Calculated properties

HSE06 on r2SCAN geometries gives an O atom (bonded to 1 Ga and 2 Zn; 3.65 Å from the defect) at an O vacancy holding two H (charge +2; as one H on metal and a hydroxyl; the missing O was bonded to 1 Ga and 2 Zn; nearest metals Ga at 1.9 Å, Zn at 2.0 Å, Zn at 2.5 Å, Ga at 3.3 Å and Zn at 3.4 Å) in amorphous InGaZnO_x (In/Ga/Zn molar ratio 1/1/2) (remark: such values missed their lab check; a learned potential made the glass) a quadrupole coupling C_Q of ¹⁷O of -3.49 MHz.

RPBE//rev-vdW-DF2 predicts that the reaction Ru(PhEt)(chd)* → Ru(chd)* + PhEt* on Ru(0001) precovered with 7.5 CO per nm² (1.59 nm² cell, PhEt: ethylbenzene, chd: 1,3-cyclohexadiene) (remark: DFT didn't follow the whole path; the saddle is mainly another motion than the bond's breaking; the reactant is unbound in this method, so this means little) has an activation barrier from the adsorbed reactant of 1.52 eV.

r2SCAN+rVV10//rev-vdW-DF2 predicts that *MoO2Br2 → *MoO2Br + *Br on CH3*-precovered Mo(321), 7.2 CH3* nm⁻² (1.11 nm² surface supercell) (remark: the same calculation in rev-vdW-DF2 missed its lab check on clean surfaces' barriers; the layer rearranges into a higher form than its reference, and a lower one may exist; the search may have missed a lower arrangement of the layer; further bonds break past the saddle) has an activation barrier from the adsorbed reactant of 0.77 eV and an energy of the transition state relative to the gas-phase reactant of -3.43 eV.

ωB97M-V/SMD//B3LYP-D4 gives the aqueous-phase scission of the Si-C linkage by HF in the Si(CH3)(OH)2-CH3 cluster representing a low-κ SiCOH dielectric (3 further explicit H2O molecules, [etchant] 1 M, other than the lowest path found, dissociative pathway) (remark: this method missed its lab check; rough, as a constrained structure stands in for a saddle) a Gibbs energy barrier at 25 °C (largest rise from the reactants or any minimum reached first) of 166.5 kJ/mol.

HSE06-D3(BJ)//r2SCAN+rVV10 predicts that the etch step (*Si)GeBr3 + Br2(g) → *SiBr + GeBr4(g) (Br2 breaking the last Ge-Si back bond) on Si(111), with one H on each top Si atom (1.15 nm² cell) (remark: its k-points omit Γ, so the gap may be too wide) has a calculated gap of the thin slab with its surface states (before the step) of 1.85 eV, a highest occupied level of the slab (before the step, relative to vacuum) of -5.91 eV, a lowest unoccupied level of the slab (before the step, relative to vacuum) of -4.06 eV, a calculated gap of the thin slab with its surface states (after the step, with any gaseous product gone) of 1.85 eV, a highest occupied level of the slab (after the step, with any gaseous product gone, relative to vacuum) of -5.50 eV and a lowest unoccupied level of the slab (after the step, with any gaseous product gone, relative to vacuum) of -3.65 eV.

HISS gives an interstitial Fe atom near the interface of a Si4O5N2 layer on Si(001) (0.2 Å into the Si from interface 2, bonded to 1 N + 4 Si at charge +2, bonded to 1 N + 5 Si at charge -1) (remark: one site in one model; one charge is only metastable; includes a wider rearrangement of the stack; not converged with the cell's size) a transition level above valence band of Si (+2/+1) of -1.08 eV and a transition level above valence band of Si (0/-1) of 2.47 eV.

optB88-vdW//rev-vdW-DF2 predicts that the overall reaction MoCl4(g) + 10/3 SiH3N(CH3)2(g) -> MoSi2(s) + 4/3 SiCl3N(CH3)2(g) + 2 CH3NCH2(g) + 6 H2(g) (remark: this method missed its lab check, putting depositions too far uphill) has an electronic reaction energy of -1.36 eV, a reaction free energy with each gas at 1 bar (200 °C) of -4.31 eV, a reaction free energy with each gas at 1 bar (300 °C) of -4.82 eV and a reaction free energy with each gas at 1 bar (400 °C) of -5.34 eV.

PBEsol gives Ru_Ta in cubic TaC (remark: not checked against measurements) a relaxation volume of -1.8 Å³, a slope of the formation energy with tensile biaxial strain in the (001) plane of 63 meV/% and a slope of the formation energy with tensile strain under uniaxial stress along [100] of 27 meV/%.

RPBE at r2SCAN's lattice gives the (La_Hf + H_i) complex in polar orthorhombic HfO2 in Pca21 (charge -2, C1 symmetry, local vibrational mode: the highest of 3) a harmonic wavenumber of 1479 cm-1.

ωB97M-V/SMD//B3LYP-D4 gives the aqueous-phase reaction WO2(OH)-OWO2OH + H2C2O4 breaking the W-O bond (cluster model of WO3) (3 added explicit waters, c(etchant) = 1 mol/L, via initial addition of the new group to the metal) (remark: this method missed its lab check; includes the metal's uptake of water; the metal may hold too few waters; forms with a further bridge, which can be much lower, were left out) a Gibbs energy of the reactant complex relative to the separated reactants (25 °C) of -29.1 kJ/mol, a Gibbs energy of the first transition state relative to the separated reactants (W-O forms, 25 °C) of -17.7 kJ/mol, a Gibbs energy of the first intermediate relative to the separated reactants (with the bond whole and a new group other than water on the metal, 25 °C) of -36.2 kJ/mol, a Gibbs energy of the second intermediate relative to the separated reactants (with the bond whole and a new group other than water on the metal, 25 °C) of -61.9 kJ/mol, a Gibbs energy of the third transition state relative to the separated reactants (W-O breaks, 25 °C) of -24.9 kJ/mol and a Gibbs energy of the product complex relative to the separated reactants (25 °C) of -41.0 kJ/mol.

LAK on r2SCAN geometries gives a Zn atom (neighbours O at 1.95, 2.09, 2.14 and 2.46 Å; H at 1.67 Å; nearest metal Zn at 2.88 Å; 1.67 Å from the defect) at an O vacancy holding one H (charge +1; as H on metal; the missing O was bonded to 1 Ga and 2 Zn; nearest metals Zn at 1.7 Å, Zn at 2.0 Å, Ga at 2.9 Å, Ga at 3.0 Å and Ga at 3.4 Å) in a-GaZnO (Ga:Zn = 1:1) (remark: such values missed their lab check; a learned potential made the glass) a quadrupole coupling C_Q of ⁶⁷Zn of 16.0 MHz and a field-gradient asymmetry η of 0.80.

harmonic transition-state theory on r2SCAN+rVV10//rev-vdW-DF2 gives the elementary step AlH(CH3)2* → AlH(CH3)* + CH3* over the Al/Ir termination of IrAl(110) after deposition of 3.9 Al atoms per nm² (1.02 nm² surface supercell) (remark: the same calculation in rev-vdW-DF2 missed its lab check on clean surfaces' barriers; an adsorbed state may be short-lived; the saddle is mainly another motion than the bond's breaking) a log10 of the backward rate constant in s⁻¹ (300 °C, per site at unit coverages) of -4.4.

PBEsol on rescaled r2SCAN geometries predicts that one additional S atom incorporated in an amorphous Ta2N matrix (averaged over supercells, no ZPE correction) (remark: not checked against measurements; a most stable site has a host atom moved to another place, and a lower one may have been missed; an unconverged hop may be higher; for H in metallic glasses such barriers are mostly above the measured ones; a learned potential made the glass) has an activation energy of diffusion of 3.76 eV.

optB88-vdW//rev-vdW-DF2 predicts that the bond scission of adsorbed CH3N(CH)CH2 that gives CH3NCH2* and CH* on the Al-terminated (100) surface of NiAl (remark: not checked against measurements) has a reaction energy (each species adsorbed separately) of -0.61 eV.

HSE06 predicts that the (C_O + Si_Al) complex in alpha-Al2O3 in R-3c (charge +1, spin 1, about C1 symmetry, nucleus: O with 4 Al at 1.85 to 1.99 Å, 2.66 Å from the atom with the most spin) has an isotropic ¹⁷O hyperfine coupling a of -8.88 MHz, an axial ¹⁷O hyperfine coupling b (A∥ = a + 2b) of -4.15 MHz, a quadrupole coupling eQVzz/h of ¹⁷O of 2.24 MHz, a field-gradient asymmetry η of 0.40, a net spin on the atom (in its Voronoi cell) of 0.047 electrons and a net s spin on the atom (in its PAW sphere) of 0.002 electrons.

r2SCAN predicts that an H on metal at an O vacancy holding two H (charge 0) in amorphous InGaZnO_x (In/Ga/Zn molar ratio 1/3/2) (remark: such values missed their lab check, which had only other elements; a learned potential made the glass; some sites aren't minima in HSE06; some sites include a lasting rearrangement of the glass) has a size of the quadrupole coupling C_Q of ²H (mean over 16 sites) of 0.072 MHz, a size of the quadrupole coupling C_Q of ²H (lowest of 16 sites) of 0.038 MHz, a size of the quadrupole coupling C_Q of ²H (highest of 16 sites) of 0.098 MHz and a scatter (1σ) of the size of the quadrupole coupling C_Q of ²H (over 16 sites) of 0.018 MHz.

r2SCAN+rVV10 predicts that layered hexagonal (held flat) GaN with Sr on 4.17% of the cation sites and Sn on 4.17% of the cation sites (stress-free, one quasi-random Ga44Sr2Sn2N48 cell) (remark: not checked against measurements) has a lattice constant a of 3.356 Å and a lattice constant c of 4.736 Å.

r2SCAN+rVV10//rev-vdW-DF2 gives the reaction Ir(CH2CHCH2)3(g) → Ir(s) + 3 CH2CCH2(g) + 3/2 H2(g) (remark: this method missed its lab check, putting depositions too far uphill) an electronic reaction energy of 3.78 eV, a reaction free energy with each gas at 1 bar (200 °C) of 0.56 eV, a reaction free energy with each gas at 1 bar (300 °C) of 0.01 eV and a reaction free energy with each gas at 1 bar (400 °C) of -0.55 eV.

r2SCAN+rVV10 predicts that a slab model of the monoclinic Hf0.5Zr0.5O2 (-111) surface (P21/c, free-standing, 6 cation layers) (alternating Hf/Zr cation planes, unpassivated, 1 Be_Hf + 1 V_O per 44 Å² surface cell, dopants in the subsurface (second) cation layer) (remark: not checked against measurements; includes a move of the O vacancy to the surface; the k-mesh can miss a band edge) has an ionisation energy (face near the dopants) of 6.53 eV, an ionisation energy (far face) of 6.82 eV, an electron affinity (face near the dopants) of 2.56 eV, an electron affinity (far face) of 2.85 eV and a calculated band gap (counting any surface states) of 3.97 eV.

rev-vdW-DF2 predicts that a bilayer of BiTeBr (Te-Bi-Br from the bottom) in AbC BcA stacking (sites lettered from the bottom, anions in capitals) (remark: not checked against measurements) has an electrostatic potential step (vacuum above minus below) of -1544.6 mV, an interlayer shear mode of rigid layers of 10.9 cm-1 and an interlayer breathing mode of rigid layers of 22.0 cm-1.

r2SCAN predicts that Co_Al in AuAl2 in Fm-3m (remark: not checked against measurements) has a solution energy (against bulk Co and bulk Al) of 1.61 eV.

DD-RSH-CAM gives Si_i in ordered Mg0.25Zn0.75Se in P-43m (ordered alloy) (remark: a lower state may be missing; a charge may not be stable; this method missed its lab check) a transition level above valence band (-1/-2) of 3.35 eV and a transition level below conduction band (-1/-2) of 0.02 eV.

r2SCAN gives Co substituting for Al at the coincidence interface of NiAl(110) with Si-terminated 3C-SiC(111) (most favorable segregation site, 1 solute per 1.16 nm², supercell with 10:14 surface cells, rotation angle 10.9°, in-plane strains in SiC of 1.4% and -0.6%) (remark: an idealized interface, with no sites tried inside the SiC) a Voronoi volume of the Co solute of 13.1 Å³.

r2SCAN predicts that an O atom (bonded to 3 Ga; 2.53 Å from the defect) at interstitial H (charge -1; as H on metal; nearest metals Ga at 1.6 Å, Ga at 1.8 Å, Ga at 2.8 Å, Ga at 2.9 Å and Ga at 3.0 Å) in a-Ga2O3 (remark: such values missed their lab check; a learned potential made the glass; usually not the lowest form at this charge) has a quadrupole coupling C_Q of ¹⁷O of 5.34 MHz and a field-gradient asymmetry η of 0.47.

BEEF-vdW on rev-vdW-DF2 geometries gives an ordered monolayer of the alcohol C18H38O (R-OH → RO* + ½ H2, R = octadecyl) on bare Pt(111) (4.28 molecules per nm², 2 per cell) (remark: this kind of calculation missed its lab check; such changes were mostly too negative) a change in work function on coating of -0.89 eV.

r2SCAN molecular dynamics gives the recoil ejection of Ge from the surface of initially bare Ge(100), with buckled dimers (p(2×2)), then modified (added O: 1.6 per nm²) (kick along the outward normal to the Ge atom, which has 3 Ge-Ge and 2 Ge-O bonds to the surface and lies 0.82 Å below the highest atom, 1.28 nm² cell at 0 K, one trajectory after a recoil of 5.984 eV) a gain in potential energy (at 146.99 fs) of 4.81 eV, a gain in potential energy (at 197.99 fs) of 5.03 eV and a gain in potential energy (at 257.98 fs) of 5.01 eV.

RPBE on r2SCAN+rVV10 geometries predicts that (0001)-oriented wurtzite AlN between short-circuited titanium-terminated TiN(111) electrodes (8 cation planes thick, rock-salt TiN strained to fit the film, abrupt single-domain model, with 1 N added for each outermost cation at its top interface, polarized toward the top interface) (remark: not checked against measurements; includes any change in the interface's reconstruction) has an energy change from the stoichiometric interface (relative to N2 at 0 K, uncorrected) of -2.07 eV per N added.

RPBE//r2SCAN+rVV10 gives the reaction H(g) → H(surface) on initially bare Rh(100), after adsorbing 27.9 H per nm² (1.15 nm² cell) (remark: r2SCAN+rVV10 missed its lab check; r2SCAN+rVV10's magnetism here may be an artefact) a mean reaction energy (from zero up to this coverage) of -2.48 eV.

PBEsol predicts that Gd:HfO2 in the antipolar Pbca phase, 6.25 cation% Gd, with compensating V_O on 1.56% of O sites (lattice-matched to the polar phase's (111) plane under -1% biaxial strain, own minimum-energy orientation, cation disorder from a single Hf30Gd2O63 SQS) (remark: not checked against measurements) has a shortest edge of the pseudocubic cell of 5.020 Å, a middle edge of the pseudocubic cell of 5.056 Å and a longest edge of the pseudocubic cell of 5.207 Å.

RPBE-D3//r2SCAN+rVV10 predicts that Si2Cl6 adsorbed on bare In0.5Ga0.5As(110) (coverage 0.69 per nm², intact) (remark: the same calculation in r2SCAN+rVV10 missed its lab check; the alloy is an ordered stand-in; at best metastable, as a reacted form is lower in r2SCAN+rVV10) has an adsorption energy (negative if bound) of -0.61 eV.

DD-RSH-CAM predicts that Bi_P in ordered In0.5Al0.5P in P-4m2 (remark: not converged with the cell's size) has an emission width at 300 K (electron capture at charge +1) of 0.28 eV.

ωB97M-V//r2SCAN+rVV10 predicts that the reaction Zr* + 4 F* + 2 HI(g) → ZrF2I2(g) + 2 HF(g) at the added Zr atom (originally bonded to 6 F) on β-ZrF4(100) with one added ZrF4 unit (1.54 nm² cell) (remark: r2SCAN+rVV10 missed its lab check on which materials etch) has an overall reaction energy per atom removed of 2.76 eV.